DFT results

monoclinic Lu₂TaAsO₈ (Cm)
functional: PBEsol
volume: 12 Å³ per atom

rhombohedral Mg₂Cd₃Te₅(112̄0) surface (R3m), 9.2 Å film
functional: SevenNet-0 (machine-learned potential)
surface energy: 0.2 J/m²